{"formula": "RbHg3F7", "sg": "C2/m", "xc": "r²SCAN", "formation energy [eV/atom]": -1.83}